Formula  Symmetry  Case  Theory  Remark  ¹³⁹La Fermi contact hyperfine coupling [MHz]  Axial component T of the ¹³⁹La A-tensor (A∥ = a_iso + 2T) [MHz]
hexagonal La2O3  P-3m1  Zn on La's site, charge -2, spin 1/2, about Cs symmetry, nucleus: La with 7 O at 2.38 to 2.82 Å, 3.73 Å from the atom with the most spin, mean of 3 alike  DD-PBE0 on HSE06 geometries  this charge is never the stable one; the isotropic part lacks core polarization  34.0  5.00